Relaxed structures from a DFT study of N on O's site near the interface of amorphous Al2O3 on amorphous In3GaZn2O8

They can include metastable forms and reference structures, such as a clean host or a free molecule. Learned potentials proposed many of the starting structures, and made any amorphous part.

A periodic cell (Al52Ga10In30NO157Zn20, charge +4, net moment 1 μB), relaxed in r2SCAN:
270
Lattice="11 0 0 0 11 0 0 0 26.1985" pbc="T T T"
O 0.331 10.062 0.238
O 7.555 9.367 0.288
In 8.293 3.322 0.364
In 2.591 3.796 0.551
Zn 6.795 0.106 0.688
Zn 3.503 0.39 0.707
O 5.627 7.118 0.683
O 9.246 5.016 0.939
Ga 5.805 5.223 1.041
In 9.441 9.084 1.012
In 0.056 6.041 1.068
In 3.533 7.437 1.093
O 6.023 3.086 1.214
O 1.362 7.71 1.216
O 3.919 5.211 1.399
Zn 0.023 2.652 1.59
O 3.278 9.736 1.714
O 3.299 2.131 1.849
O 9.2 2.166 1.898
Zn 1.364 9.667 1.948
O 0.96 4.273 2.238
O 9.682 7.335 2.327
O 5.936 10.99 2.445
O 0.878 0.915 2.485
Zn 8.587 5.561 2.661
O 8.984 10.306 2.72
In 5.31 2.014 2.844
O 6.659 5.641 2.759
O 3.976 7.331 3.158
Ga 10.422 0.23 3.393
Ga 2.358 1.62 3.379
Zn 4.153 5.245 3.36
In 4.332 9.531 3.502
Zn 8.804 2.678 3.684
O 0.331 9.544 3.729
Ga 10.204 7.97 3.969
In 7.345 10.575 4.045
O 3.712 0.558 4.125
O 9.451 4.483 4.099
O 7.088 1.78 4.187
O 4.781 3.604 4.171
In 0.647 4.613 4.297
In 6.624 6.923 4.486
O 0.563 6.908 4.647
Zn 2.607 7.185 4.59
O 6.042 9.006 4.566
O 10.058 1.41 4.729
O 2.68 5.288 4.73
O 1.762 2.688 4.757
O 8.628 7.814 4.925
O 3.226 8.843 5.335
Zn 1.416 9.54 5.386
In 6.278 3.118 5.591
O 7.096 5.097 5.669
O 5.176 6.733 6.028
Zn 3.722 0.503 6.101
In 3.187 3.872 6.096
O 8.011 10.482 6.061
Zn 1.118 1.697 6.307
In 9.073 4.752 6.274
O 0.152 4.719 6.36
O 4.554 2.273 6.517
In 9.147 1.101 6.589
Zn 0.111 6.728 6.634
O 1.903 10.935 6.598
O 8.075 2.892 6.743
O 0.017 8.894 6.668
In 4.88 8.536 6.859
In 8.808 8.64 6.959
Zn 5.96 5.53 7.297
O 9.303 6.602 7.438
O 4.707 10.515 7.441
O 2.047 2.883 7.638
O 2.692 6.63 7.554
O 10.891 1.041 7.687
O 4.256 4.626 7.945
O 6.944 8.715 7.932
N 1.694 6.931 8.038
Ga 0.528 10.223 7.978
In 6.581 10.886 8.258
O 8.365 0.829 8.543
In 3.963 2.521 8.629
O 6.897 4.954 8.866
O 5.94 1.841 8.951
In 7.738 2.948 8.955
O 9.576 4.001 8.952
O 4.462 8.103 8.974
O 9.852 9.502 8.951
In 0.409 3.005 9.056
Zn 8.709 5.765 9.131
O 1.642 9.774 9.412
In 3.894 10.044 9.639
O 3.27 0.98 9.809
In 4.529 5.312 9.947
In 6.439 8.155 9.969
In 9.275 0.259 10.34
O 1.77 3.889 10.344
O 6.02 10.22 10.258
O 10.925 1.443 10.402
O 8.382 7.254 10.36
Zn 1.943 8.068 10.408
Ga 9.947 8.277 10.378
Zn 1.569 0.498 10.611
O 4.476 3.329 10.647
O 0.29 7.116 10.745
Zn 5.85 1.839 10.948
O 7.91 1.89 10.923
O 2.978 6.453 10.897
O 5.833 6.454 11.104
Ga 2.882 2.981 11.6
O 3.181 9.235 11.641
O 9.714 9.649 11.637
In 1.229 5.419 11.811
Zn 7.795 6.41 12.117
O 2.117 1.434 12.255
In 4.333 7.4 12.277
In 8.986 2.874 12.352
O 10.689 3.994 12.396
O 7.764 4.596 12.611
O 6.037 8.583 12.635
O 5.296 1.225 12.658
Zn 5.72 10.412 12.695
O 2.862 4.346 12.803
O 10.004 1.279 13.327
O 8.563 7.636 13.44
Ga 9.842 9.006 13.37
Ga 0.837 1.461 13.567
In 2.406 9.439 13.619
O 0.546 8.411 13.738
O 0.769 5.731 13.937
O 3.331 7.529 14
Al 10.883 4.266 14.136
Ga 5.848 2.027 14.207
O 7.706 2.427 14.299
O 5.588 3.856 14.28
Al 7.387 4.28 14.311
Zn 3.757 4.489 14.415
O 1.349 10.984 14.514
In 7.006 8.467 14.586
O 6.363 10.473 14.636
O 0.874 2.917 14.686
Al 0.663 7.115 14.944
O 9.357 9.933 14.888
O 9.336 4.521 14.966
In 9.102 1.042 15.267
O 7.183 5.738 15.368
O 3.018 9.384 15.685
O 10.118 7.254 15.841
O 5.218 1.56 15.91
O 3.977 5.779 15.921
Al 3.566 7.638 15.867
O 5.537 7.69 15.949
Al 8.891 5.969 15.959
O 2.951 3.53 16.243
O 1.842 6.879 16.195
Al 1.782 10.525 16.244
Al 6.097 0.04 16.278
Al 5.683 5.865 16.437
Al 9.692 8.947 16.358
Al 1.164 2.65 16.465
O 7.998 8.45 16.62
O 10.333 2.078 16.665
Al 2.297 5.197 16.697
O 7.762 0.401 16.799
O 1.991 1.149 16.844
Al 4.482 2.864 16.933
O 0.247 9.709 16.911
O 0.579 4.318 17.012
O 5.677 4.174 17.219
Al 9.722 3.574 17.426
O 5.439 9.845 17.39
O 8.822 5.148 17.52
Al 6.474 8.277 17.506
O 7.981 2.871 17.827
O 3.782 7.758 17.854
O 6.549 6.41 17.983
Al 7.204 4.442 18.122
O 2.537 10.259 18.184
Al 7.845 1.221 18.365
O 4.138 2.015 18.418
O 2.484 5.301 18.441
Al 4.03 9.408 18.35
Al 0.779 9.601 18.647
Al 2.475 1.127 18.678
O 1.359 2.566 18.789
Al 2.653 6.959 18.951
Al 1.064 4.363 19.099
O 6.404 0.599 19.192
O 10.13 3.486 19.211
O 1.272 7.996 19.181
O 10.085 9.074 19.243
O 6.765 8.555 19.257
O 9.267 0.869 19.363
O 0.728 0.185 19.537
Al 10.825 1.837 19.531
O 10.988 5.734 19.497
Al 7.158 6.826 19.699
Al 4.988 1.546 19.933
O 7.441 4.733 19.878
Al 10.61 7.433 19.931
Al 9.37 5.04 19.996
O 8.866 6.811 20.055
O 4.471 9.366 20.146
Al 6.322 9.999 20.307
Al 9.415 10.331 20.25
O 3.283 0.88 20.381
O 3.389 6.777 20.536
O 5.817 2.844 20.929
O 1.833 4.279 20.869
O 5.885 6.403 20.885
O 7.918 10.198 21.088
O 0.391 1.871 21.264
Al 6.065 4.648 21.293
Al 4.77 7.774 21.281
Al 0.895 0.155 21.416
O 5.486 0.362 21.411
Al 3.73 10.492 21.476
Al 2.914 5.478 21.622
O 2.033 9.809 21.567
O 9.717 4.655 21.702
O 0.095 7.403 21.656
O 10.363 10.361 21.724
Al 1.382 3.041 22.037
O 6.107 8.78 21.987
Al 6.392 1.695 22.224
O 4.331 4.578 22.223
Al 1.668 8.113 22.389
Al 0.11 5.7 22.532
O 8.089 2.112 22.613
O 3.586 8.215 22.601
Al 7.54 9.488 22.653
O 7.116 4.745 22.815
O 1.87 6.27 22.792
Al 8.673 3.836 22.861
O 2.757 2.353 22.97
O 0.632 3.978 23.256
O 3.896 10.854 23.326
Al 10.444 9.965 23.421
O 0.917 0.395 23.457
Al 4.116 3.358 23.49
O 8.976 8.818 23.479
O 7.018 10.959 23.638
O 5.563 2.329 23.682
Al 2.563 0.827 23.868
O 0.737 8.782 23.881
O 10.084 5.833 23.992
Al 8.357 1.247 24.189
Al 6.548 5.65 24.245
O 5.019 6.388 24.201
Al 4.123 7.842 24.21
Al 5.349 10.723 24.325
Al 9.292 7.304 24.41
O 9.21 3.338 24.511
O 9.746 0.225 24.594
Al 10.91 3.971 24.829
O 7.594 6.991 24.844
O 5.365 9.03 24.841
O 4.012 3.363 25.278
Al 0.405 0.681 25.351
O 2.814 8.025 25.379
O 2.223 0.75 25.563
Al 5.663 2.559 25.596
O 6.569 4.482 25.597
Al 1.046 8.426 25.619
O 7.418 1.662 25.66
O 5.125 0.705 25.822
O 1.075 4.919 25.827
O 10.294 7.715 25.832
Al 6.55 8.103 25.785
O 0.219 2.405 25.856

A periodic cell (Al52Ga10In30NO157Zn20, charge +2, net moment 1 μB), relaxed in r2SCAN:
270
Lattice="11 0 0 0 11 0 0 0 26.1985" pbc="T T T"
O 0.305 10.042 0.234
O 7.541 9.39 0.287
In 8.234 3.381 0.365
In 2.557 3.799 0.564
Zn 6.813 0.161 0.672
Zn 3.518 0.395 0.721
O 5.561 7.132 0.656
O 9.163 5.102 0.885
Ga 5.76 5.237 1.037
In 0.014 6.017 1.081
In 3.48 7.437 1.127
In 9.405 9.047 1.075
O 5.973 3.149 1.189
O 1.312 7.686 1.192
O 3.873 5.222 1.392
Zn 10.994 2.597 1.614
O 3.243 9.725 1.692
O 3.245 2.142 1.84
O 9.145 2.23 1.863
Zn 1.335 9.633 1.954
O 0.896 4.259 2.227
O 5.906 0.156 2.36
O 9.68 7.325 2.405
O 0.843 0.883 2.511
Zn 8.53 5.592 2.638
O 6.614 5.67 2.733
O 8.957 10.347 2.701
In 5.268 2.104 2.851
O 3.808 7.303 3.219
Ga 2.336 1.607 3.392
Zn 4.091 5.29 3.375
Ga 10.422 0.151 3.451
In 4.254 9.509 3.505
Zn 8.772 2.666 3.678
O 0.311 9.465 3.71
O 9.411 4.498 4.039
O 6.141 8.946 4.009
In 7.278 10.654 3.989
O 3.718 0.579 4.109
Ga 10.182 7.898 4.098
O 7.048 1.843 4.173
O 4.761 3.662 4.199
In 0.603 4.57 4.318
In 6.619 6.984 4.474
O 9.967 1.364 4.717
O 1.722 2.685 4.736
O 2.606 5.253 4.697
Zn 2.477 7.184 4.802
O 0.457 6.826 4.865
O 8.596 7.78 5.025
O 3.14 8.99 5.264
Zn 1.303 9.617 5.45
O 6.979 5.066 5.628
In 6.241 3.064 5.667
Zn 3.692 0.469 6.103
In 3.215 3.954 6.131
O 7.709 10.529 6.088
In 8.96 4.772 6.159
O 5.497 7.077 6.213
Zn 1.094 1.829 6.354
O 10.993 4.41 6.381
O 4.494 2.249 6.497
O 10.622 9.575 6.514
O 1.858 0.035 6.626
In 9.157 0.954 6.595
O 8.111 2.86 6.753
O 2.727 7.013 6.949
Zn 0.228 6.28 6.975
In 4.337 8.428 7.135
In 8.791 8.588 7.054
Zn 6.015 5.622 7.313
O 9.316 6.493 7.469
O 4.571 10.455 7.513
O 2.081 2.981 7.648
O 10.876 1.243 7.777
O 4.366 4.655 7.918
N 1.729 7.02 7.853
Ga 0.514 10.377 8.023
In 6.525 10.818 8.13
O 7.082 8.731 8.249
O 8.362 0.713 8.525
In 3.986 2.575 8.629
O 5.953 1.81 8.816
In 7.766 2.858 8.934
O 6.923 4.917 8.893
O 9.981 9.456 9.031
In 0.412 3.022 9.081
Zn 8.722 5.739 9.221
O 4.229 8.21 9.263
O 9.534 3.943 9.402
O 1.631 9.943 9.468
Zn 2.29 7.475 9.671
In 3.818 10.197 9.829
O 3.196 1.178 9.953
In 4.906 5.207 10.007
In 9.242 0.145 10.329
In 6.671 8.367 10.282
O 5.971 10.415 10.261
O 1.85 3.775 10.357
Ga 10.255 8.229 10.428
O 10.761 1.53 10.525
O 8.63 7.25 10.46
Zn 1.409 0.519 10.66
O 4.645 3.267 10.65
O 0.633 7.1 10.732
Zn 5.912 1.605 10.892
O 7.904 1.778 10.919
O 3.253 6.276 10.949
O 6.05 6.512 11.144
Ga 3.009 2.776 11.529
O 9.864 9.611 11.673
In 1.454 5.356 11.827
O 3.611 9.536 11.937
In 9.269 2.901 11.96
Zn 7.981 6.323 12.129
In 4.439 7.482 12.214
O 2.076 1.324 12.29
O 10.812 4.111 12.396
O 6.223 8.673 12.507
O 7.937 4.492 12.565
O 5.2 1.286 12.667
O 2.897 4.102 12.809
Zn 5.386 10.402 12.765
O 10.005 1.384 13.324
Ga 9.893 8.969 13.391
O 8.634 7.581 13.496
Ga 0.836 1.43 13.607
In 2.406 9.426 13.63
O 0.583 8.354 13.781
O 3.428 7.526 13.962
Al 10.953 4.249 14.14
O 0.948 5.66 14.052
Ga 5.833 2.083 14.173
O 5.651 3.922 14.217
Al 7.498 4.211 14.259
Zn 3.815 4.518 14.34
O 7.662 2.4 14.42
In 7.056 8.498 14.535
O 6.23 10.406 14.624
O 1.286 10.928 14.55
O 0.892 2.882 14.721
O 9.349 9.93 14.873
O 9.413 4.504 14.985
Al 0.705 7.073 14.991
In 9.094 1.076 15.228
O 7.242 5.69 15.335
O 3.026 9.365 15.694
Al 3.613 7.626 15.833
O 5.187 1.565 15.881
O 4.005 5.757 15.883
Al 8.922 5.951 15.948
O 10.154 7.237 15.875
O 5.576 7.667 15.902
Al 6.061 0.043 16.243
O 1.897 6.894 16.239
Al 1.779 10.5 16.249
O 2.952 3.515 16.27
Al 9.7 8.942 16.345
Al 5.728 5.831 16.366
Al 1.184 2.635 16.488
O 8.012 8.446 16.608
O 10.344 2.049 16.687
Al 2.336 5.184 16.676
O 7.737 0.385 16.76
O 2.007 1.123 16.85
Al 4.483 2.853 16.924
O 0.246 9.696 16.923
O 0.591 4.307 17.038
O 5.685 4.159 17.195
Al 9.727 3.56 17.401
O 5.439 9.839 17.374
O 8.833 5.135 17.52
Al 6.474 8.264 17.47
O 7.985 2.857 17.818
O 6.56 6.395 17.945
O 3.831 7.739 17.854
Al 7.207 4.43 18.097
O 2.541 10.239 18.198
Al 7.842 1.199 18.325
Al 4.04 9.394 18.337
O 4.15 2.003 18.416
O 2.504 5.29 18.431
Al 2.486 1.114 18.674
Al 0.783 9.591 18.651
O 1.367 2.551 18.781
Al 2.666 6.952 18.923
Al 1.06 4.358 19.056
O 6.408 0.589 19.179
O 10.131 3.473 19.194
O 1.277 7.981 19.162
O 6.757 8.545 19.233
O 10.09 9.066 19.247
O 9.261 0.852 19.338
O 0.723 0.176 19.536
Al 10.82 1.825 19.506
O 10.985 5.729 19.47
Al 7.15 6.813 19.666
Al 4.998 1.539 19.929
O 7.428 4.729 19.856
Al 10.608 7.421 19.908
Al 9.367 5.03 19.955
O 8.859 6.801 20.024
O 4.469 9.364 20.14
Al 9.409 10.325 20.241
Al 6.317 9.991 20.283
O 3.283 0.878 20.378
O 3.373 6.783 20.531
O 5.818 2.842 20.924
O 1.812 4.28 20.856
O 5.875 6.403 20.861
O 7.908 10.188 21.072
O 0.375 1.869 21.25
Al 6.06 4.648 21.276
Al 4.759 7.769 21.282
Al 0.881 0.156 21.414
O 5.488 0.362 21.397
Al 3.722 10.488 21.466
Al 2.889 5.481 21.606
O 0.084 7.411 21.632
O 2.019 9.808 21.555
O 9.717 4.649 21.662
O 10.346 10.368 21.721
Al 1.349 3.05 22.024
O 6.094 8.779 21.986
Al 6.392 1.695 22.229
O 4.31 4.578 22.197
Al 1.648 8.115 22.38
Al 0.069 5.714 22.52
O 8.083 2.156 22.609
O 3.563 8.225 22.597
Al 7.514 9.514 22.649
O 7.109 4.777 22.801
O 1.84 6.266 22.782
Al 8.679 3.891 22.866
O 2.723 2.364 22.967
O 0.591 3.978 23.254
O 3.887 10.869 23.303
O 0.91 0.388 23.446
Al 10.418 9.973 23.418
Al 4.087 3.372 23.474
O 8.944 8.845 23.478
O 6.998 0.003 23.613
O 5.538 2.356 23.663
Al 2.551 0.83 23.863
O 9.971 5.861 23.914
O 0.702 8.775 23.875
O 4.978 6.4 24.146
Al 8.377 1.317 24.192
Al 6.514 5.684 24.224
Al 4.093 7.859 24.215
Al 5.334 10.749 24.315
Al 9.236 7.329 24.412
O 9.214 3.314 24.511
O 9.737 0.247 24.583
Al 10.927 3.872 24.846
O 7.538 7.03 24.843
O 5.338 9.056 24.833
O 3.969 3.38 25.261
Al 0.407 0.634 25.365
O 2.781 8.022 25.379
O 2.224 0.701 25.556
O 7.394 1.706 25.64
Al 5.63 2.588 25.576
O 6.531 4.508 25.56
Al 1.007 8.413 25.619
O 5.102 0.741 25.79
O 1.024 4.899 25.816
O 10.243 7.712 25.837
Al 6.512 8.139 25.804
O 0.24 2.357 25.869

A periodic cell (Al52Ga10In30NO157Zn20, charge +3), relaxed in r2SCAN:
270
Lattice="11 0 0 0 11 0 0 0 26.1985" pbc="T T T"
O 0.326 10.047 0.243
O 7.562 9.368 0.3
In 8.266 3.352 0.365
In 2.58 3.788 0.56
Zn 6.817 0.128 0.677
Zn 3.515 0.381 0.709
O 5.599 7.123 0.671
O 9.207 5.063 0.907
Ga 5.789 5.226 1.04
In 0.043 6.021 1.079
In 3.512 7.429 1.108
In 9.436 9.05 1.065
O 6.004 3.111 1.2
O 1.346 7.692 1.206
O 3.903 5.209 1.394
Zn 0.014 2.606 1.604
O 3.271 9.724 1.706
O 3.28 2.125 1.841
O 9.173 2.198 1.873
Zn 1.36 9.637 1.959
O 0.935 4.251 2.234
O 5.939 0.053 2.402
O 9.714 7.316 2.392
O 0.871 0.887 2.509
Zn 8.571 5.568 2.654
O 6.648 5.654 2.743
O 8.993 10.321 2.723
In 5.3 2.036 2.838
O 3.903 7.307 3.182
Ga 10.451 0.164 3.45
Ga 2.363 1.602 3.386
Zn 4.134 5.26 3.369
In 4.318 9.519 3.497
Zn 8.804 2.656 3.679
O 0.347 9.483 3.74
In 7.34 10.607 4.026
O 3.735 0.566 4.117
O 9.439 4.478 4.068
Ga 10.225 7.905 4.072
O 7.083 1.794 4.178
O 4.778 3.614 4.17
In 0.635 4.574 4.306
O 6.106 8.982 4.34
In 6.632 6.948 4.476
O 10.025 1.372 4.734
O 2.656 5.26 4.72
Zn 2.581 7.181 4.696
O 1.757 2.67 4.752
O 0.535 6.84 4.808
O 8.622 7.785 4.978
O 3.232 8.92 5.3
Zn 1.399 9.552 5.445
In 6.262 3.085 5.608
O 7.049 5.073 5.637
Zn 3.727 0.465 6.102
In 3.195 3.88 6.106
O 5.253 6.817 6.055
O 7.907 10.494 6.101
In 9.016 4.748 6.218
Zn 1.124 1.737 6.34
O 0.071 4.496 6.366
O 4.538 2.255 6.512
In 9.152 1.062 6.611
O 10.899 9.129 6.645
O 1.908 10.972 6.636
O 8.073 2.875 6.748
Zn 0.212 6.418 6.848
In 4.713 8.463 7.048
In 8.816 8.606 7.004
O 2.724 7.13 7.061
Zn 5.971 5.539 7.288
O 9.336 6.54 7.448
O 4.672 10.478 7.474
O 10.894 1.112 7.732
O 2.06 2.919 7.653
N 1.772 7.076 7.832
O 4.263 4.665 7.927
O 6.95 8.671 8.022
Ga 0.531 10.276 8.027
In 6.581 10.852 8.19
O 8.361 0.804 8.552
In 3.965 2.541 8.628
O 5.935 1.824 8.913
O 6.887 4.941 8.87
In 7.735 2.923 8.958
O 9.875 9.503 9.007
In 0.394 2.989 9.08
O 9.554 3.979 9.096
Zn 8.706 5.754 9.168
O 4.404 8.152 9.163
O 1.66 9.75 9.469
Zn 2.041 7.712 9.748
O 3.203 1.04 9.825
In 3.889 10.117 9.772
In 4.633 5.286 9.956
In 6.5 8.237 10.106
O 6.044 10.313 10.246
O 1.775 3.874 10.348
In 9.242 0.219 10.36
O 10.879 1.433 10.447
O 8.444 7.258 10.399
Ga 10.04 8.258 10.406
Zn 1.517 0.482 10.643
O 4.508 3.312 10.64
O 0.375 7.061 10.629
Zn 5.864 1.728 10.921
O 7.901 1.86 10.934
O 3.039 6.456 10.894
O 5.883 6.449 11.121
Ga 2.904 2.953 11.578
O 9.759 9.625 11.666
In 1.271 5.435 11.797
O 3.588 9.528 11.893
Zn 7.827 6.408 12.135
In 4.362 7.454 12.243
O 2.107 1.427 12.266
In 9.023 2.88 12.295
O 10.71 4.011 12.391
O 7.801 4.588 12.618
O 6.162 8.574 12.552
O 5.253 1.243 12.653
Zn 5.447 10.355 12.701
O 2.866 4.321 12.791
O 10.007 1.3 13.335
Ga 9.859 8.996 13.39
O 8.611 7.599 13.495
Ga 0.839 1.467 13.575
In 2.419 9.457 13.634
O 0.569 8.417 13.76
O 0.788 5.737 13.939
O 3.364 7.536 13.984
Al 10.897 4.273 14.125
Ga 5.841 2.033 14.177
O 7.7 2.42 14.302
O 5.599 3.867 14.279
Al 7.402 4.264 14.306
Zn 3.777 4.516 14.38
O 1.333 10.988 14.533
In 7.021 8.489 14.551
O 6.25 10.433 14.617
O 0.881 2.926 14.692
O 9.345 9.937 14.891
O 9.364 4.515 14.987
Al 0.675 7.113 14.954
In 9.1 1.058 15.256
O 7.198 5.721 15.37
O 3.011 9.379 15.702
O 5.208 1.567 15.893
O 3.989 5.776 15.911
O 10.137 7.256 15.865
Al 3.581 7.636 15.851
O 5.55 7.688 15.932
Al 8.9 5.974 15.955
O 2.953 3.529 16.248
O 1.861 6.875 16.197
Al 6.064 0.035 16.252
Al 1.775 10.527 16.25
Al 5.696 5.862 16.421
Al 9.692 8.949 16.36
Al 1.173 2.652 16.462
O 8.001 8.452 16.616
O 10.34 2.073 16.666
Al 2.317 5.193 16.694
O 7.735 0.402 16.767
O 1.995 1.15 16.852
Al 4.487 2.865 16.923
O 0.242 9.716 16.919
O 0.588 4.314 17.029
O 5.678 4.175 17.218
Al 9.727 3.578 17.409
O 5.433 9.847 17.389
O 8.827 5.153 17.523
Al 6.472 8.279 17.491
O 7.983 2.87 17.81
O 3.792 7.753 17.855
O 6.55 6.412 17.974
Al 7.208 4.442 18.111
O 2.534 10.261 18.196
Al 7.839 1.216 18.337
Al 4.026 9.405 18.346
O 4.145 2.018 18.413
O 2.492 5.3 18.441
Al 2.483 1.133 18.678
Al 0.779 9.603 18.652
O 1.363 2.563 18.801
Al 2.656 6.959 18.947
Al 1.061 4.363 19.084
O 6.406 0.601 19.184
O 10.127 3.483 19.201
O 1.273 7.995 19.173
O 6.762 8.558 19.247
O 10.084 9.072 19.244
O 9.26 0.865 19.343
O 0.716 0.182 19.546
Al 10.82 1.836 19.524
O 10.986 5.736 19.485
Al 7.155 6.828 19.688
Al 4.994 1.549 19.928
O 7.437 4.732 19.869
Al 10.608 7.431 19.924
Al 9.369 5.038 19.979
O 8.862 6.809 20.047
O 4.468 9.367 20.144
Al 9.414 10.334 20.244
Al 6.32 10.001 20.296
O 3.287 0.885 20.378
O 3.381 6.782 20.54
O 5.82 2.846 20.927
O 1.822 4.285 20.869
O 5.881 6.406 20.876
O 7.914 10.199 21.079
O 0.377 1.873 21.264
Al 6.065 4.65 21.287
Al 4.766 7.775 21.285
Al 0.884 0.158 21.423
O 5.488 0.365 21.402
Al 3.727 10.495 21.47
Al 2.904 5.482 21.622
O 0.094 7.408 21.647
O 2.027 9.812 21.563
O 9.72 4.654 21.684
O 10.351 10.363 21.726
Al 1.367 3.046 22.033
O 6.103 8.784 21.986
Al 6.397 1.694 22.225
O 4.323 4.577 22.213
Al 1.661 8.116 22.389
Al 0.094 5.708 22.531
O 8.091 2.134 22.608
O 3.577 8.223 22.603
Al 7.532 9.502 22.65
O 7.116 4.761 22.81
O 1.858 6.271 22.794
Al 8.679 3.862 22.863
O 2.743 2.357 22.967
O 0.617 3.979 23.259
O 3.897 10.862 23.315
Al 10.43 9.964 23.423
O 0.916 0.391 23.45
Al 4.105 3.362 23.482
O 8.961 8.827 23.481
O 7.014 10.982 23.624
O 5.555 2.34 23.672
Al 2.56 0.827 23.865
O 0.721 8.778 23.882
O 10.034 5.844 23.961
Al 8.375 1.286 24.19
Al 6.533 5.666 24.236
O 5.001 6.394 24.173
Al 4.114 7.853 24.216
Al 5.348 10.736 24.319
Al 9.268 7.314 24.418
O 9.216 3.319 24.51
O 9.745 0.233 24.59
Al 10.922 3.919 24.841
O 7.57 7.007 24.846
O 5.362 9.043 24.838
O 3.995 3.365 25.269
Al 0.409 0.651 25.36
O 2.803 8.026 25.38
O 2.227 0.718 25.558
O 7.411 1.681 25.649
Al 5.651 2.568 25.586
O 6.552 4.493 25.579
Al 1.031 8.419 25.623
O 5.121 0.719 25.807
O 1.056 4.904 25.825
O 10.273 7.71 25.843
Al 6.54 8.12 25.799
O 0.236 2.376 25.863
